Computed values

- (-111) facet of monoclinic HfO$_{2}$ hydroxylated to 2.3 terminal and 2.3 bridging OH sites per nm², band of the C-C stretch of CH3 bonded to C (mixed with the rock of CH3 bonded to C; the higher in wavenumber of 2 such; one mode per cell) at the reacting site after the step O-H* + Ru(EtCp)(dmpd) → O-Ru(EtCp)* + Hdmpd (dmpd = 2,4-dimethylpentadienyl), A$_{cell}$ = 1.3 nm²: rev-vdW-DF2 (remark: not checked against measurements; the product may have lower forms) per-cell infrared absorption intensity for light polarized normal to the surface 1.2 km/mol
- amorphous InGaZnO$_{4}$ with 6.9 OH/nm², band of the bend of OH bonded to Ga (the lower in wavenumber of 2 such; one mode per cell) at the reacting site before the step O-H* + Si(OEt)4 → O-Si(OEt)3* + EtOH, A$_{cell}$ = 1.2 nm²: DFT (PBEsol) (remark: not checked against measurements; one small patch, and a learned potential made the glass) per-cell infrared absorption intensity for light polarized normal to the surface 23 km/mol
- hydroxyl-covered (0001) face of alpha-Al$_{2}$O$_{3}$ with 15.3 bridged OH groups/nm², band of the bend of OH bonded to two Al (mixed with the bend of OH bonded to two Al and Mo; the 2nd highest in wavenumber of 3 such; 5 modes per cell) at the reacting site after the step O-H* + O-MoF5* → (O)2MoF4* + HF (earlier: MoF6 binds at O-H and loses F as HF), A$_{cell}$ = 1.4 nm²: DFT (PBEsol) (remark: not checked against measurements; the product may have lower forms; rough, from few k-points) IR band intensity per simulation cell (sum over both field directions parallel to the surface) 810 km/mol
- clean Si(001)-2×1, band of the O-H stretch of OH bonded to Si (one mode per cell) at the reacting site after the step H2O(g) → OH* + H* (at the two atoms of one dimer (bare Si and bare Ge)), 2.4 nm² cell: r2SCAN+rVV10 (remark: not checked against measurements; the product may have lower forms) per-cell infrared absorption intensity for light polarized normal to the surface 15 km/mol
- pristine Rh(111) slab, band of the C-H stretch of CH bonded to two C and Rh (the lower in wavenumber of 2 such; one mode per cell) at the reacting site after the step RuCp2 → Ru(C5H5)* + C5H5*, A$_{cell}$ = 1.0 nm²: r2SCAN+rVV10 (remark: not checked against measurements; the product may have lower forms) per-cell infrared absorption intensity for light polarized normal to the surface 0.4 km/mol
- α-cristobalite SiO$_{2}$(101) surface with 4.9 single silanol groups per nm², band of the C-H stretch of CH3 bonded to N (the lower in wavenumber of 2 such; 4 modes per cell) at the reacting site after the step O-SiMe3* + Sn(NMe2)4 → O-Sn(NMe2)3* + SiMe3(NMe2) (earlier: SiMe3(NMe2) binds at O-H and loses NMe2 as HNMe2), A$_{cell}$ = 1.6 nm²: DFT (PBEsol) (remark: not checked against measurements; the product may have lower forms) per-cell infrared absorption intensity for light polarized normal to the surface 48 km/mol
- pristine Al(111) slab, band of the antisymmetric deformation of CH3 bonded to Si (mixed with the umbrella of CH3 bonded to N; 7 modes per cell) at the reacting site before the step SiMe3* → SiMe2* + Me* (earlier: SiMe3(NMe2) dissociates at its bond to NMe2), A$_{cell}$ = 1.1 nm²: r2SCAN+rVV10 (remark: not checked against measurements) per-cell infrared absorption intensity for light polarized normal to the surface 2.3 km/mol
- saturated AlN(10-10) with one Al–OH bond per topmost Al and one N–H bond per topmost N, band of the O-H stretch of OH bonded to Al (one mode per cell) at the reacting site after the step O-H* + MoO2Cl2 → O-MoO2Cl* + HCl, A$_{cell}$ = 0.9 nm²: DFT (PBEsol) (remark: not checked against measurements; the product may have lower forms) per-cell infrared absorption intensity for light polarized normal to the surface 20 km/mol
- pristine Mo(110) slab, band of the rock of CH3 bonded to Ga (the higher in wavenumber of 2 such; one mode per cell) at the reacting site after the step GaMe3 → GaMe2* + Me*, A$_{cell}$ = 1.1 nm²: DFT (PBEsol) (remark: not checked against measurements; the product may have lower forms) per-cell infrared absorption intensity for light polarized normal to the surface 12 km/mol
- Ge(100)-p(2×2) (clean, buckled dimers), band of the rock of CH3 bonded to N (the 2nd highest in wavenumber of 4 such; one mode per cell) at the reacting site after the step SiMe3(NMe2) → SiMe3* + NMe2*, A$_{cell}$ = 1.3 nm²: r2SCAN+rVV10 (remark: not checked against measurements; the product may have lower forms) per-cell infrared absorption intensity for light polarized normal to the surface 2.0 km/mol
- (110) face of zinc-blende ZnS covered with one H$_{2}$S per outermost zinc atom, with one in three molecules dissociated into SH and H, band of the bend of SH bonded to Zn (one mode per cell) at the reacting site before the step S-H* + HfCl4 → S-HfCl3* + HCl, A$_{cell}$ = 1.2 nm²: r2SCAN+rVV10 (remark: not checked against measurements) per-cell infrared absorption intensity for light polarized normal to the surface 5.7 km/mol
- fluorinated β-Ga2O3(010), with 2.9 terminal F and 8.7 bridging F per nm², band of the antisymmetric Ga-F stretch of F bonded to two Ga (4 modes per cell), A$_{cell}$ = 1.4 nm²: DFT (PBEsol) (remark: not checked against measurements) per-cell infrared absorption intensity for light polarized normal to the surface 54 km/mol
- pristine Ru(0001) slab, band of the bend of CH bonded to two C and Ru (mixed with the C-C stretch of CH bonded to two C and Ru; bend of CH bonded to two C and two Ru; the 3rd highest in wavenumber of 6 such; 2 modes per cell) at the reacting site before the step C5H5* → C5H4* + H* (earlier: Cp is adsorbed alone), A$_{cell}$ = 1.0 nm²: r2SCAN+rVV10 (remark: not checked against measurements) per-cell infrared absorption intensity for light polarized normal to the surface 0.5 km/mol
- hydroxylated (0001) face of La$_{2}$O$_{3}$ in the hexagonal phase with an areal density of 10.0 OH per nm², band of the bend of OH bonded to three La (the 3rd highest in wavenumber of 4 such; 3 modes per cell) at the reacting site after the step O-H* + O-HfCl3* → (O)2HfCl2* + HCl (earlier: HfCl4 binds at O-H and loses Cl as HCl), A$_{cell}$ = 1.2 nm²: rev-vdW-DF2 (remark: not checked against measurements; one of several forms of this termination; the product may have lower forms; less sure, as it couples to atoms that were held) per-cell infrared absorption intensity for light polarized normal to the surface 1.0 km/mol
- Ir(111), with a quarter layer of O in fcc hollows (2×2), band of the bend of CH bonded to two C and Ru (mixed with the C-C stretch of CH bonded to two C and Ru; the 4th highest in wavenumber of 6 such; 6 modes per cell) at the reacting site after the step Ru(EtCp)2 → C14H17Ru* + H* (Ru(EtCp)2 dissociates at a C-H bond of an ethyl's CH3), A$_{cell}$ = 1.0 nm²: DFT (PBEsol) (remark: not checked against measurements; the product may have lower forms) per-cell infrared absorption intensity for light polarized normal to the surface 2.6 km/mol
- β-Si$_{3}$N$_{4}$(0001) functionalized with NH$_{2}$ at 6.0/nm² and NH at 6.0/nm², band of the wag of NH2 bonded to Hf and Si (mixed with the rock of NH2 bonded to Si; twist of NH2 bonded to Hf and Si; the higher in wavenumber of 2 such; one mode per cell) at the reacting site after the step N-HfCl(NH2)2* + NH3 → N-Hf(NH2)3* + HCl (earlier: HfCl4 binds at N-H and loses Cl as HCl, then NH3 replaces the grafted group's Cl with NH2, releasing HCl (twice)), A$_{cell}$ = 1.5 nm²: DFT (PBEsol) (remark: not checked against measurements; the product may have lower forms) per-cell infrared absorption intensity for light polarized normal to the surface 30 km/mol